Formula, Symmetry, Functional, Fermi-level DOS projected onto Cr 3d orbitals (per eV per Cr atom), Fermi-level DOS projected onto Ge 4s orbitals (per eV per Ge atom), Fermi-level DOS projected onto Ge 4p orbitals (per eV per Ge atom), Fermi-level DOS projected onto Te 5s orbitals (per eV per Te atom), Fermi-level DOS projected onto Te 5p orbitals (per eV per Te atom)
CrGeTe₄, #74, r2SCAN+rVV10, 0.25, 0.090, 0.12, 0.009, 0.68